With r2SCAN+SOC, we obtain for ScCo2Ga [P4/mmm] a magnetic anisotropy constant of -0.33 MJ/m³ and a magnetic anisotropy energy of -0.055 meV per magnetic atom.

With r2SCAN+rVV10, we obtain for AgTa2Se2S4 [C2/m] a nearest neighbours (Ta–S) of 2.48 Å, a nearest neighbours (Ag–S) of 2.49 Å and a nearest neighbours (Ag–Se) of 2.59 Å.

With r2SCAN+rVV10, we obtain for Cs2NaPuCl6 [Fm-3m] a volume of 31 Å³/atom.

Calculations on the point defect V_Si in argyrodite Cu8SiSe6 [Pmn2_1] with HSE06 (remark: By its imaginary polar vibration the perfect crystal would distort at 0 K, and these numbers are for the undistorted form) yield a transition level above valence band (-3/-4) of 1.08 eV and a transition level below conduction band (-3/-4) of 0.21 eV.

With r2SCAN with HSE06 band edges, we obtain for Mg2SiO4 [P-3m1] (remark: only lower bounds) a n type limit below conduction band of 0.86 eV.

Calculations on K2HgF6 [P-3m1] with r2SCAN yield a field gradient Vzz (Hg) of 6.75 ×10²¹ V/m² and a field gradient's asymmetry (Hg) of 0.02.

Calculations on the point defect Al_i in chalcopyrite AgAlS2 with HSE06 (remark: further charges may be stable) yield a transition level above valence band (+3/+1) of 1.64 eV and a transition level below conduction band (+3/+1) of 1.51 eV.

With r2SCAN, we obtain for Ca2PbOsO6 [R3] a field gradient Vzz (Os) of 2.89 ×10²¹ V/m², a field gradient's asymmetry (Os) of 0.00, a quadrupole coupling size (Os) of 60.1 MHz and a highest NQR line (Os) of 30.0 MHz.

With r2SCAN+U shifted to the HSE06 gap, we obtain for NaSr2CeF8 [I-4m2] a refractive index at long wavelengths of 1.45, an electronic permittivity of 2.09, a refractive index at 589 nm of 1.45, a birefringence at long wavelengths of 0.005, a birefringence at 589 nm of 0.006 and a Abbe number of 110.

With r2SCAN, we obtain for garnet-type Ca3Rh2Ge3O12 (evaluated at temperature T = 600 K) a cubic forces at classical thermal displacements percent of harmonic of 22, a four phonon percent of heat carrying phonons scattering of 6 and a tunnelling percent of conductivity of 26.

Calculations on Ru2B3 [P6_3/mmc] with r2SCAN+SOC (remark: The undoped crystal's own electrons and holes change the coefficient by 10 μV/K or more up to 10²¹ per cm³ at 300 K, up to 10²¹ at 600 K and up to 10²¹ at 900 K, and the second set's often at heavier doping and lower temperature too. Those values hang on the overlap, and on giving electrons and holes the same relaxation time. r2SCAN can close a real gap) yield a undoped Seebeck coefficient with scattering by density of states (600 K) of 2 μV/K and a undoped Seebeck coefficient with scattering by density of states (900 K) of 1 μV/K.

With DD-RSH-CAM, we obtain for the point defect Mg_In in In3PO4 [P6_3] a transition level above valence band (+1/0) of 0.76 eV, a transition level below conduction band (+1/0) of 0.54 eV, a transition level above valence band (0/-1) of 0.85 eV and a transition level below conduction band (0/-1) of 0.45 eV.

Calculations on Ra2MgPtO6 [Fm-3m] with HSE06 yield a sizes of the largest moments within atomic spheres (Pt) of 0.68 μB and a sizes of the largest moments within atomic spheres (O) of 0.19 μB.

Calculations on the point defect V_Ge in SnGe7Te8 [R3m] (3a (0, 0, 0.5), allowed μi giving the lowest defect ΔHf) with r2SCAN+rVV10 with HSE06 band edges (remark: Its formation energy is below zero at every Fermi level, so either the crystal takes up this defect in bulk, or a competing phase that would limit it isn't listed) yield a formation energy with Fermi level at valence band top (charge 0) of -0.28 eV, a formation energy with Fermi level at valence band top (charge -1) of -0.28 eV and a formation energy with Fermi level at valence band top (charge -2) of -0.27 eV.

With r2SCAN, we obtain for AcPdPt2Ga2 [P-3m1] a field gradient Vzz (Pt) of 12.3 ×10²¹ V/m² and a field gradient's asymmetry (Pt) of 0.00.

Calculations on Ti3Te2Se2 [C2/m] with r2SCAN+SOC yield a magnetic anisotropy constant of 0.028 MJ/m³ and a magnetic anisotropy energy of 0.0092 meV per magnetic atom.

Calculations on Tm3Co11B4 [P6/mmm] with r2SCAN yield a states at the Fermi level of 0.45 per eV per atom.

Calculations on BaBiAs [P21/m] with r2SCAN+rVV10 yield a daylight through a 10 nm film of 45 %.

With r2SCAN+SOC, we obtain for MoMn2GeN [P4/mbm] an orbital moments (spins along c, Mn) of 0.013 μB and an orbital moments (spins along a, Mn) of 0.030 μB.

With r2SCAN, we obtain for Sc2AuGa [P4/mmm] a field gradient Vzz (Au) of 1.58 ×10²¹ V/m² and a field gradient's asymmetry (Au) of 0.00.

Calculations on CoSn [P6/mmm] with r2SCAN yield a states at the Fermi level of 0.51 per eV per atom.

Calculations on YSc2Au4Zn [R-3m] with r2SCAN yield a shear modulus of 16.7 GPa, a Young's modulus of 47.2 GPa and a universal anisotropy index of 11.

With r2SCAN+SOC, we obtain for RuPd4 [I4/m] an orbital moments (spins along c, Ru) of 0.089 μB, an orbital moments (spins along [210], Ru) of 0.095 μB and an orbital moments (spins along [210], Pd) of 0.012 μB.

With r2SCAN+rVV10, we obtain for Ba2Bi3 [Immm] a daylight through a 10 nm film of 29 %.